DFT results

crystal; symmetry; theory; result; expt.
Rb4Mg2FeCl11; Amm2; r2SCAN+U+rVV10; theoretical least direct gap 1.11 eV; -
Co1 Pt1; I4_1/amd; DFT-PBE; "density 15.58 g/cm³; energy above competing phases 29 meV/atom; cohesive energy 5.34 eV/atom; states at Fermi level 1.21 per eV per atom"; Co1 Pt1 (P4/mmm): density = 15.5 g/cm³ (equiatomic permanent-magnet alloy)
Ca1 F6 Th1; Pmma; hybrid DFT (HSE06); theoretical band gap 8.91 eV; -
K2WCl6; I4/m; r2SCAN+rVV10; volume 25.8 Å³/atom; -
K1 O6 Tl1 U2; Fm-3m; DFT (r2SCAN); volume 16.1 Å³/atom; -
Ca1 P4; P2_1/c; hybrid DFT (HSE06); theoretical least direct gap 1.71 eV; -
Sb1 Sn1 Ti1; Fddd; DFT (r2SCAN); formation energy -0.33 eV/atom; -
Mn1 Na1 O4 Sn1; Pnma; r2SCAN+U+rVV10; formation energy -1.99 eV/atom; -